| formula | system | functional | remark | result |
|---|---|---|---|---|
| HfF4(100) with one added HfF4 unit | ligand transfer F* + Hacac → acac* + HF, which hands acac to the added Hf atom (originally bonded to 6 F), 1.52 nm² cell | ωB97M-V//r2SCAN+rVV10 | not checked against measurements | adsorption energy before reaction (negative if bound) -2.19 eV; reaction energy (from the separated reactants to the separated products) -0.89 eV; reaction energy (from the separated reactants to the adsorbed products, before desorption) -1.38 eV; desorption energy of the gaseous product 0.49 eV; reaction energy (from the separated reactants to the separated products, in the surface's lowest form found) -1.12 eV |
| AlN(101̄0) surface with one terminal Al-F bond per top-layer Al and one terminal N-H bond per top-layer N | etch step *NH + HCl(g) → Cl (on 1 Al) + *NH-H (HCl splitting its H-Cl bond), simulation cell of 0.93 nm² | transition-state theory on HSE06-D3(BJ)//r2SCAN+rVV10 | not checked against measurements | log10 of the rate of crossing the barrier in s⁻¹ (from the gas at 1 Torr, per free site, 25 °C) -29.2; log10 of the rate of crossing the barrier in s⁻¹ (from the gas at 1 Torr, per free site, 250 °C) -15.8; log10 of the rate of crossing the barrier in s⁻¹ (from the gas at 1 Torr, per free site, 600 °C) -8.6; log10 of the rate constant of crossing the barrier in s⁻¹ (from the adsorbed state, 25 °C) -26.5; log10 of the rate constant of crossing the barrier in s⁻¹ (from the adsorbed state, 250 °C) -10.4; log10 of the rate constant of crossing the barrier in s⁻¹ (from the adsorbed state, 600 °C) -1.9 |
| Si(100)-(2×1), with one NH2 and one H on each dimer, and every NH2 on the same side of the row | reaction N-H* + Sn(NMe2)4 → N-Sn(NMe2)3* + HNMe2 (first ligand exchange), 1.18 nm² cell | transition-state theory on HSE06-D3(BJ)//r2SCAN+rVV10 | r2SCAN+rVV10 missed its lab check on barriers | log10 of the rate constant of crossing the barrier in s⁻¹ (from the adsorbed state, 100 °C) 6.5; log10 of the rate constant of crossing the barrier in s⁻¹ (from the adsorbed state, 200 °C) 7.7; log10 of the rate constant of crossing the barrier in s⁻¹ (from the adsorbed state, 300 °C) 8.6; log10 of the rate constant of crossing the barrier in s⁻¹ (from the adsorbed state, 400 °C) 9.1 |
| theta-alumina | Ar interstitial defect (Arᵢ), in the lowest-energy configuration along its migration path | r2SCAN | not checked against measurements | lowest principal value of the elastic dipole (positive if it expands the crystal) (charge 0) 16.2 eV; middle principal value of the elastic dipole (positive if it expands the crystal) (charge 0) 24.4 eV; highest principal value of the elastic dipole (positive if it expands the crystal) (charge 0) 27.9 eV |